a fit to the RPA's screening (on r²SCAN's bands) run on AsSe2 [C2] finished: screening wavenumber = 1.19 Å⁻¹
a fit to the RPA's screening (on r²SCAN's bands) run on Ge2Sb2Se5 [P-3m1, trigonal] finished: screening wavenumber = 1.21 Å⁻¹
a fit to the RPA's screening (on r²SCAN's bands) run on ScSbTe3 [Pnma, orthorhombic] finished: screening wavenumber = 1.17 Å⁻¹
a fit to the RPA's screening (on r²SCAN's bands) run on tetragonal Na3SbS4 finished: screening wavenumber = 1.19 Å⁻¹
a fit to the RPA's screening (on r²SCAN's bands) run on Al2InP3 [Cc, monoclinic] finished: screening wavenumber = 1.20 Å⁻¹
a fit to the RPA's screening (on r²SCAN's bands) run on double perovskite Ba2MgWO6 [Fm-3m] finished: screening wavenumber = 1.44 Å⁻¹
a fit to the RPA's screening (on r²SCAN's bands) run on NbS3-I finished: screening wavenumber = 1.35 Å⁻¹
a fit to the RPA's screening (on r²SCAN's bands) run on Zn26SnO27 [F-43m] finished: screening wavenumber = 1.29 Å⁻¹
a fit to the RPA's screening (on r²SCAN's bands) run on ZrMg2O4 [Imma, orthorhombic] finished: screening wavenumber = 1.39 Å⁻¹
a fit to the RPA's screening (on r²SCAN's bands) run on CdCs2Te2 [Ibam, orthorhombic] finished: screening wavenumber = 1.10 Å⁻¹
a fit to the RPA's screening (on r²SCAN's bands) run on In5KS8 [C2/m, monoclinic] finished: screening wavenumber = 1.24 Å⁻¹
a fit to the RPA's screening (on r²SCAN's bands) run on ordered Mg0.5Cd0.5SiAs2 [I-4, tetragonal] finished: screening wavenumber = 1.18 Å⁻¹